Simulation summary

[HSE06 ΔSCF on r²SCAN+rVV10 geometries] clean m-HfO₂(001), F atom (bonded to C; F-C 1.36 Å; one of 3 alike) of intact adsorbed hexafluoroacetylacetone (enol), coverage 0.95 × 10¹⁴ cm⁻² (remark: its lab check passed, but had no case like this; the surface is metastable, as it has a lower form; at best metastable, as a reacted form is lower; a bond of the surface opens): BE(F 1s) relative to E_vac of the surface prior to adsorption (single-line experimental calibration) = 693.37 eV